{"formula": "cubic SnTe (100)/rock-salt MgO (100) interface", "xc": "r²SCAN+rVV10", "work of separation [J/m²]": 0.412, "shortest distance across [Å]": 3.10, "interface dipole [eV]": 0.395}
{"formula": "monoclinic BiO2 (111)/rhombohedral Th3N4 (0001) interface", "xc": "r²SCAN+rVV10", "work of separation [J/m²]": 3.69, "shortest distance across [Å]": 2.26, "interface dipole [eV]": 1.67}